r²SCAN run on LiHfCoGe (F-43m) finished: incompressibility = 151 GPa
PBEsol run on ZrTa3 (Fm-3m) finished: incompressibility = 173 GPa
PBEsol run on ordered Cs₀.₅Na₀.₅ZnP (No. 99) finished: incompressibility = 27 GPa
PET-OMat-S (machine-learned potential) run on Sn₃GeSi₂ (No. 20) finished: incompressibility = 48 GPa
r²SCAN run on Fe₃As (No. 221) finished: incompressibility = 158 GPa
rev-vdW-DF2 run on Na2PdBr6 (R-3) finished: incompressibility = 18 GPa
PET-OMAD-S (machine-learned potential) run on NbMoHf (No. 156) finished: incompressibility = 152 GPa
EAM (force field) run on Ni₉Pt₂Co (No. 123) finished: incompressibility = 200 GPa
AM05 run on SrS3 (P-421m) finished: incompressibility = 46 GPa
Stillinger-Weber (force field) run on ordered CdSe₀.₂Te₀.₈ (No. 82) finished: incompressibility = 45 GPa
rigid-ion Morse (force field) run on Ba3CaGe2O8 (P-3m1) finished: incompressibility = 69 GPa
MACE-MPA-0+D3(BJ) (machine-learned potential) run on Ga8Se5S3 (P3m1) finished: incompressibility = 38 GPa
PBEsol run on Zr₃Ge (No. 223) finished: incompressibility = 115 GPa
MACE-MPA-0 (machine-learned potential) run on wurtz-stannite Ag2HgGeS4 (Pmn21) finished: incompressibility = 50 GPa
HSE06 run on Sn₂Rh₂YMg (No. 164), in the MgYRh₂Ge₂ lattice finished: incompressibility = 171 GPa
PET-OMat-S (machine-learned potential) run on FeCuP₂ (No. 11) finished: incompressibility = 136 GPa